Simulation summary

Formula; Symmetry; System; Theory; Effective mass of electrons [m0]
MoSeTe; P63mc; -; r²SCAN; 0.50
ordered BiIn0.5Ga0.5O3; P-6m2; pressure: 1.5 GPa; GGA-PBE; 0.39